Simulation summary

Task: estimate the r²SCAN-D4//ωB97X-D3(BJ) result for gaseous Mn(NH2)(CO)3 (name: amidotricarbonylmanganese) (remark: not checked against measurements; the double hybrid and the other functionals disagree).
Answer: electron affinity E(optimized neutral) − E(optimized anion) 1.84 eV and VDE of the anion 2.12 eV

Task: estimate the r²SCAN-D4//ωB97X-D3(BJ) result for gaseous In(NMe3) (name: (trimethylamine)indium) (remark: not checked against measurements; another form is lower in this method).
Answer: adiabatic electron affinity for forming the anion as weakly bound fragments 0.17 eV and vertical detachment energy of the anion (weakly bound fragments) 0.53 eV

Q: What does ωB97M-V//ωB97X-D3(BJ) give for gaseous CuBr2 (name: copper dibromide) (remark: the double hybrid and the other functionals disagree)?
A: The electron affinity E(optimized neutral) − E(optimized anion) is 4.20 eV.

Task: estimate the CCSD(T)//ωB97X-D3(BJ) result for gaseous Mo(CO)(PMe3) (name: carbonyl(trimethylphosphine)molybdenum) (remark: not checked against measurements; a ground state's spin is unsure).
Answer: electron affinity E(optimized neutral) − E(optimized anion) 0.77 eV and VDE of the anion 0.78 eV

Task: estimate the ωB97M-V//ωB97X-D3(BJ) result for gaseous ScH(NMe2) (name: (dimethylamido)hydridoscandium) (remark: not checked against measurements).
Answer: electron affinity E(optimized neutral) − E(optimized anion) 0.60 eV

Task: estimate the ωB97M-V//ωB97X-D3(BJ) result for gaseous Rh(CO)(NCMe) (name: (acetonitrile)(carbonyl)rhodium) (remark: not checked against measurements).
Answer: AEA with rearrangement upon electron attachment 1.35 eV

Q: What does ωB97M-V//ωB97X-D3(BJ) give for gaseous MoCl3(thf)2 (name: trichlorobis(tetrahydrofuran)molybdenum) (remark: not checked against measurements)?
A: The electron affinity E(optimized neutral) − E(optimized anion) is 1.51 eV.

Task: estimate the ωB97M-V//ωB97X-D3(BJ) result for gaseous S(NMe2)2 (name: bis(dimethylamido)sulfur) (remark: not checked against measurements; the ion is at best metastable).
Answer: adiabatic electron affinity for forming the anion as weakly bound fragments -0.45 eV and vertical detachment energy of the anion (weakly bound fragments) 2.07 eV

Q: What does r²SCAN-D4//ωB97X-D3(BJ) give for gaseous Zr(tBu)(OMe)3 (name: (tert-butyl)trimethoxozirconium) (remark: not checked against measurements; the ion is at best metastable)?
A: The electron affinity E(optimized neutral) − E(optimized anion) is -0.20 eV and the VDE of the anion is 0.71 eV.